{"compound": "aluminum orthoarsenate", "space_group": "P2_1, No. 4", "method": "HSE06 hybrid DFT", "total energy with respect to the C2221-ordered phase [meV per atom]": 201.9}
{"compound": "LaRuIrAsP", "space_group": "Imm2, No. 44", "method": "BLYP", "remark": "doubtful: it includes the strain energy of another functional's geometry", "total energy with respect to the C2221-ordered phase [meV per atom]": -6.321}
{"compound": "Ga2AlN3", "space_group": "F222, No. 22", "method": "RPA@r²SCAN", "total energy with respect to the C2221-ordered phase [meV per atom]": 0.570}